DFT results

crystal, space group, functional, remark, excess enthalpy over a mechanical mixture of Fm-3m Y2FeGa6 and Fm-3m Y2FeAl6 [meV atom⁻¹]
Y2FeAl4Ga2, No. 139, LDA, doubtful: it includes the strain energy of another functional's geometry, 4.648